Calculated properties

With PBEsol, we obtain for a CaLiN(0 1 0) slab [Pnma] (3.6 Å film) a conduction band minimum below the vacuum level of 2.17 eV. With LDA, we obtain for a sheet of Ga2TeSe [P63mc] (3 layers) (remark: doubtful) a conduction band minimum below the vacuum level of 5.13 eV. Calculations on antimony replacing tin (Sb_Sn) in L12 Pd₃Sn (1 in 8) with r2SCAN yield a unit-cell parameter a of 4.008 Å, an average distance from the dopant site to its 12 nearest neighbors of 2.833 Å and a volume change per atom of -0.034 %. With PBE, we obtain for a neutral Li interstitial in SrHfMoO6 [F-43m] (36-atom cell) a maximum atomic displacement in the host lattice of 0.352 Å. With PBE, we obtain for an ordered Mg₀.₅Zn₀.₅O(112̄0) slab [P3m1] (8.2 Å film) a mean nearest-neighbour distance of 1.944 Å, a film thickness measured between the outermost atomic centers of 6.645 Å and a minimum interatomic distance of 1.887 Å. With PET-OMat-S (machine-learned potential), we obtain for a neutral germanium-on-silicon antisite (Ge_Si) (site 2 of 4) in ordered Si₀.₅Ge₀.₅ [P3m1] (32-atom cell, Ge-rich) a formation enthalpy of 0.05 eV. Calculations on lead replacing aluminum (Pb_Al) in AlB₄Ta [Pmmm] (1 in 4) with MACE-MPA-0 (machine-learned potential) yield a substitutional energy of 4.13 eV. Calculations on cobalt replacing copper (Co_Cu) in Cu₃Sn [P6₃/mmc] (8.33% Co) with PBEsol yield a unit-cell parameter a of 5.462 Å, a c lattice constant of 4.264 Å, an average distance from the dopant site to its 12 nearest neighbors of 2.667 Å and a volume change per atom of -1.256 %. Calculations on a sheet of MgP2SnS6 [C2] (1 layer) with r²SCAN+rVV10 yield a mean nearest-neighbour distance of 2.178 Å, a thickness d from the bottommost to the topmost atom of 3.358 Å and a unit-cell parameter a of 6.331 Å. With PBEsol, we obtain for a rhombohedral Sb(0001) slab [R3̄m] (14.7 Å film) an electronic density of states near the Fermi level (within about 0.2 eV) of 0.122 states/eV per atom. Calculations on the (11-20) surface of BeCdHgSe3 [P3m1] (6.1 Å film) with LDA yield a calculated E_gap of 1.41 eV. With r2SCAN, we obtain for an anti-K2NiF4-type Ca₄OP₂(1 0 0) slab (9.0 Å film) a surface energy γ of 0.91 J m-2. With PBE, we obtain for As₃BiCa₃P₂Zn₆ [P31m] an average electron effective mass of 0.14 m₀. Calculations on a chalcopyrite As₂BeSi(1 1 0) slab (11.3 Å film) with r2SCAN yield a calculated smallest direct gap of 1.305 eV. With PBE+D3(BJ), we obtain for Bi2Sb6SeSTe10 [Pm] a formation energy from the elements of -0.19 eV per atom. With HSEsol, we obtain for the (11-20) surface of ScY2AlO6 [P-6m2] (5.3 Å film) a calculated smallest direct gap of 4.350 eV.